Calculated properties

1. chromium monocarbide (CrC) in Cmcm, No. 63: HSE06 formation energy 0.85 eV atom⁻¹
2. Co4Al3GaGe4 in I4mm, No. 107: LAK (remark: doubtful: it includes the strain energy of another functional's geometry) formation energy -0.10 eV atom⁻¹
3. HfSi2C3 in P3m1: PBEsol formation energy -0.07 eV atom⁻¹
4. ordered Zr0.5Ti0.5Te3 in Pm, No. 6: OFR2 (remark: doubtful: it includes the strain energy of another functional's geometry) formation energy -0.65 eV atom⁻¹
5. PbSi2Ge3 in Imm2, No. 44: PBEsol formation energy 0.14 eV atom⁻¹
6. Y2Co4SiGeAs2 in Amm2, No. 38: r²SCAN+rVV10 formation energy -0.75 eV atom⁻¹
7. CuZr2N in R-3m, No. 166: MS-PBEl (remark: doubtful: it includes the strain energy of another functional's geometry) formation energy -0.85 eV atom⁻¹
8. ZrAlSe in P4/nmm, No. 129: RPA@r²SCAN (remark: doubtful: it includes the strain energy of another functional's geometry) formation energy -0.97 eV atom⁻¹
9. Ca3HfZr2N6 in C2/m, No. 12: PET-MAD-S 1.6 (machine-learned potential) formation energy -1.81 eV atom⁻¹
10. AgHgPS4 in Pc: PBEsol formation energy -0.24 eV atom⁻¹
11. In3Ga2AsSb4 in R3m: PBEsol formation energy -0.09 eV atom⁻¹
12. GeSSe in Cc, No. 9: LAK formation energy -0.37 eV atom⁻¹